{"formula": "Ra2CaPtO6", "sg": "Fm-3m", "xc": "HSE06", "electronic density of states near the Fermi level (within about 0.4 eV) [states/eV per atom]": 0.614}
{"formula": "monoclinic ClF2NaSn", "sg": "P21/m", "xc": "HSE06", "calculated minimum direct energy gap [eV]": 4.696}